First-principles data

[rVV10] ZrHfS3Se (space group P3m1): B0 = 38 GPa
[PBEsol] BaOs2O6 (space group P-31m): B0 = 98 GPa
[MACE-MPA-0 (machine-learned potential)] Ru4CuPtAl6 (space group C2/m): B0 = 199 GPa
[PET-OMAD-S (machine-learned potential)] BaCuZn2 (space group R-3m): B0 = 47 GPa
[PET-MAD-S 1.6 (machine-learned potential)] Al4AsSb3 (space group P-4m2): B0 = 54 GPa
[PET-OMAD-S (machine-learned potential)] Ba3Zn3SbAs2H3 (space group R3): B0 = 47 GPa
[PET-OMAD-S (machine-learned potential)] SnSi2Ge3 (space group Cm): B0 = 65 GPa
[PBEsol] TaIrRhNi (space group Pmmm): B0 = 294 GPa